DFT results

orthorhombic V11Co (#71); PBEsol; Debye temperature ΘD from the average sound velocity: 391.9 K
MnCo3Ni3 (P63/m); r2SCAN; formation energy per atom: -0.05 eV/atom
galena (lead(II) sulfide); r2SCANh; calculated largest energy gap near the Fermi level: 0.941 eV; calculated energy gap between occupied and unoccupied states: 0.941 eV [measured: band gap 0.4 eV (bulk)]
D022 TiAl3 (I4/mmm), Sb substituting for Ti, 20% Sb; r2SCAN; electronic DOS in a window of about ±0.4 eV centered on the Fermi energy: 0.377 states/eV per atom
rhombohedral Ta3V3Rh2(10-10) surface (#155), film 10.0 angstroms in thickness; HSE06; calculated Eg: 0.00 eV
tetragonal Ti3InAl2(101) surface (#123), film 8.4 angstroms in thickness; vdW-DF3-opt1 (remark: doubtful: it includes the strain energy of another functional's geometry); γ_surf: 1.90 J m⁻²
Al2C (P-3m1); PET-OMat-S (machine-learned potential); cell volume per atom: 12.3 Å³/atom
L12 Ni3Sn, point defect W_Sn, substituted fraction x = 1/8; HSE06 (remark: doubtful); substitution energy E_sub: 0.66 eV
monoclinic VPt4S3Se7 (#8), two-dimensional crystal, 2-layer; rVV10; largest atomic spin magnetic moment: 1.192 μ_B
hexagonal ordered Ba0.5Ca0.5S (#194), point defect Na_Ca, substituted fraction x = 1/8; vdW-DF3-opt2; substitution energy E_sub: 3.75 eV
La3As2S (Immm); HSE06; calculated Eg: 0.00 eV
gamma-MoC (P-6m2), Pt substituting for Mo, 1 in 18; LDA (remark: doubtful: it includes the strain energy of another functional's geometry); substitution energy E_sub: 2.97 eV
hexagonal Ru2B3 (#194), point defect Al_B (6-fold site), substituted fraction x = 1/24; PBEsol; electronic DOS in a window of about ±0.4 eV centered on the Fermi energy: 0.241 states/eV per atom
TaCo2In (Fm-3m), (110) surface, 4.3 Å film; PBEsol; net magnetic moment μ: 0.00 μB/atom
InAl2As2Sb (P3m1), Zn substituting for In (next to 1 As and 3 Sb), 1 in 8; r2SCAN+D4 (remark: doubtful: the moment doesn't fit the electron count, so bands are partly filled on this k-mesh); total spin moment per cell: 0.556 μ_B; largest atomic spin magnetic moment: 0.046 μ_B
cubic Ti4Co7Ge6 (#229), neutral point defect V_Co (4-fold site), relative to the pure elements, supercell of 34 atoms; r2SCAN; E_form: 1.40 eV
hexagonal Zr3O (#182), point defect Ni_Zr, substituted fraction x = 1/18; PBEsol+DMFT; largest local d moment surviving at long times in the paramagnet: 0.116 μ_B; maximum instantaneous local moment of a d shell: 1.050 μ_B
Ni3Sn-type Ni3In, point defect Cd_In, substituted fraction x = 1/6; r2SCAN+rVV10 (remark: doubtful); total spin moment per cell: 5.438 μ_B
tetragonal Y4AuAg3 (#123), neutral point defect Y_Au, relative to the pure elements, supercell of 32 atoms; mBEEF (remark: doubtful: it includes the strain energy of another functional's geometry); E_form: 3.72 eV
CaY2As2 (P4/mbm), (101) surface, 10.5 Å film; vdW-DF-cx; electronic DOS in a window of about ±0.2 eV centered on the Fermi energy: 0.517 states/eV per atom
ZrPd5Zn4 (P4/mmm), (101) surface, 11.8 Å film; PBEsol; γ_surf: 1.83 J m⁻²
tetragonal Sc4CSb2 (#139), neutral point defect V_Sc (14-fold site), relative to the pure elements, supercell of 35 atoms; SCAN+rVV10 (remark: doubtful: it includes the strain energy of another functional's geometry); E_form: 1.92 eV
monoclinic RbTiSe2 (#15); SevenNet-0 (machine-learned potential); GH: 5.51 GPa; VRH Young's modulus: 14.05 GPa; Poisson's ratio from the Hill-averaged bulk and shear moduli: 0.275; longitudinal sound speed in the polycrystalline material: 2.240 km/s; aggregate shear-wave velocity VS: 1.247 km/s; Debye temperature ΘD from the average sound velocity: 127.5 K
tetragonal Nb4NiAs (#124), neutral point defect V_As, 24-site supercell; r2SCAN; electronic DOS in a window of about ±0.4 eV centered on the Fermi energy: 0.964 states/eV per atom
trigonal Co2Ga2Sn (#164); HSE06; second-order elastic constant C33: 299.0 GPa; second-order elastic constant C44: 51.57 GPa; Poisson's ratio from the Hill-averaged bulk and shear moduli: 0.312
tetragonal Ga2SiTe (#122); PBEsol; formation energy per atom: -0.11 eV/atom
orthorhombic MoCo3(100) surface (#59), film 8.0 angstroms in thickness; PBEsol; work function Φ: 5.10 eV
TiTe5 (Cmcm), sheet, 2 layers; rVV10 (remark: doubtful); work function Φ: 4.64 eV
tetragonal AuAg5(110) surface (#123), film 6.1 angstroms in thickness; PET-OMAD-S (machine-learned potential); γ_surf: 1.19 J m⁻²
hexagonal NaCaLuH6 (#174), neutral point defect V_H (10-fold site), 27-site supercell; PBEsol; total spin moment per cell: 1 μ_B; largest atomic spin magnetic moment: 0.058 μ_B
Ca2Ga3Al (Cm), (010) surface, 6.7 Å film; OFR2; work function Φ: 3.74 eV
monoclinic Sb4Te3 (#12), point defect I_Te (site 2 of 3), substituted fraction x = 1/18; r2SCAN (remark: doubtful: it includes the strain energy of another functional's geometry); substitution energy E_sub: 0.12 eV